With optPBE-vdW, we obtain for a (100)-oriented slab of TaNb8 (thickness ≈ 10 Å) a near-Fermi-level density of states (DOS, window half-width ≈ 0.2 eV) of 0.969 states/eV per atom.

With r2SCAN+SOC, we obtain for CaHgSn (10-10) (space group No. 186) (12.5 Å thin film) a near-Fermi-level density of states (DOS, window half-width ≈ 0.2 eV) of 0.384 states/eV per atom.

Calculations on the (110) surface of Fe5Co2Pt2Ni (space group P4mm) (7.6 Å film) with r2SCAN+rVV10 yield a near-Fermi-level density of states (DOS, window half-width ≈ 0.2 eV) of 0.624 states/eV per atom and a largest atomic spin magnetic moment of 3.421 μB.

With DFT (PBEsol), we obtain for Ti2GaN (11-20) (space group No. 160) (7.4 Å thin film) a near-Fermi-level density of states (DOS, window half-width ≈ 0.2 eV) of 0.782 states/eV per atom.